DFT results

WMo3S2Te6 (space group Imm2), neutral Te vacancy (next to 3 Mo), 24-atom cell; TM; total spin magnetic moment of the cell: 2 μ_B; highest spin magnetic moment among all atomic sites: 0.627 μ_B
MnZr6S2 (space group P31m), neutral vacant S site (Va_S), periodic cell with 27 atoms; GGA-PBEsol (remark: doubtful); total spin magnetic moment of the cell: 0.000 μ_B
Al3InP3As (space group Cm), neutral vacant In site (Va_In), periodic cell with 48 atoms; PBEsol+D3(BJ) (remark: doubtful: the moment doesn't fit the electron count, so bands are partly filled on this k-mesh); total spin magnetic moment of the cell: 1.907 μ_B; highest spin magnetic moment among all atomic sites: 0.224 μ_B
SnTiBa2O6 (space group Pmm2), substitutional P on the O site (P_O) (site 1 of 5), substituted fraction x = 1/24; r2SCAN+rVV10; total spin magnetic moment of the cell: 1 μ_B; highest spin magnetic moment among all atomic sites: 0.447 μ_B
KRb2TeH (space group P4/mmm), substitutional Bi on the Te site (Bi_Te), substituted fraction x = 1/8; r2SCAN+D4; total spin magnetic moment of the cell: 1 μ_B; highest spin magnetic moment among all atomic sites: 0.687 μ_B
NiBaSe2O8 (space group R-3), substitutional Br on the O site (Br_O) (3-fold site), substituted fraction x = 1/32; r2SCAN+rVV10; total spin magnetic moment of the cell: 9 μ_B; highest spin magnetic moment among all atomic sites: 1.715 μ_B
Co2FeAl (space group Fm-3m), Pb substituting for Co, 1 in 16; MGGAC (remark: doubtful); total spin magnetic moment of the cell: 43.6 μ_B
RbCsTeSe (space group P3m1), substitutional As on the Te site (As_Te), substituted fraction x = 1/9; HSE; total spin magnetic moment of the cell: 1 μ_B; highest spin magnetic moment among all atomic sites: 0.323 μ_B